DFT results

compound  space group  method  result
Hf5N2  C2/c  DFT-r2SCAN  elongation of the equilibrium shape 1.1; flatness of the equilibrium shape 1.02; share of the equilibrium shape on its main form of face 27 %; mean surface energy of the equilibrium shape 2.13 J/m²; formation energy of a 5 nm particle -0.880 eV per atom; sphericity of the equilibrium shape 0.94
ZnGaPS  R3m  DFT-r2SCAN  volume 20.0 Å³/atom
Hf11N12  P-3m1, no. 164  DFT-r2SCAN  bulk modulus 254 GPa
AlGaS3  P3c1, no. 158  r²SCAN+rVV10  formation energy -1.02 eV/atom